Calculated properties

ScRh2Si2 (I4/mmm), (100) surface, 3.9 Å film by r²SCAN+rVV10 -> work function 4.71 eV
PdPb2 (I4/mcm), (100) surface, 6.9 Å film by rev-vdW-DF2 (remark: doubtful) -> work function 3.67 eV
ZrFe₄Si₂ (P4₂/mnm, tetragonal), (001) slab, 3.7 Å film by HSE -> work function 4.62 eV
Ti₂TaW₂Mo₄ (C2/m, monoclinic), (100) slab, 12.7 Å film by r²SCAN -> work function 4.21 eV
Sc₄CoNi₃ (P4/mmm, tetragonal), (110) slab, 11.0 Å film by GGA-PBEsol -> work function 3.72 eV
SrCaInN (Cmcm, orthorhombic), (110) slab, 10.6 Å film by r²SCAN+SOC -> work function 2.58 eV
PdZrWSe₆, free-standing 2D crystal by GGA-PBEsol (remark: doubtful) -> work function 5.32 eV
Mn₃Co₂ (C2/c, monoclinic), (001) slab, 11.7 Å film by GGA-PBEsol (remark: doubtful) -> work function 4.48 eV
HfTi2Al2, (100) film, about 7 Å thick (on the ordered crystal's own axes), with Ga for the outermost Al by DFT-LDA -> work function 4.16 eV
Mn₂FeAl₃ (P4/mmm, tetragonal), (101) slab, 5.4 Å film by GGA-PBEsol -> work function 4.04 eV
InSn₂Te₄ (I4̄2d, tetragonal), (110) slab, 7.4 Å film by MS-PBEl -> work function 4.68 eV
L12 TaRh₃ (Pm3̄m, cubic), (111) slab, 6.7 Å film by HSE -> work function 5.04 eV